DFT results

Zn₄PtBa (Pmma); DFT (r2SCAN); DOS(E_F) (with SOC): 0.48 per eV per atom